First-principles data

formula, system, theory, remark, Fermi level relative to the valence band maximum at a hole density of 10×10¹³ cm⁻² [meV], Fermi level relative to the valence band maximum at a hole density of 3×10¹³ cm⁻² [meV], Fermi level relative to the valence band maximum at a hole density of 1×10¹³ cm⁻² [meV], EF − EC at n = 1×10¹³ cm⁻² [meV], EF − EC at n = 3×10¹³ cm⁻² [meV]
CuInP2S6-type monolayer of CuBiP2Se6 in its polar form, "the polar form is taken with its dipole pointing up, doped by two symmetric gates, carriers at 300 K, atoms held fixed", LDA, not checked against measurements; rough if the carriers fill a light pocket, -32, 18, 51, 156, 307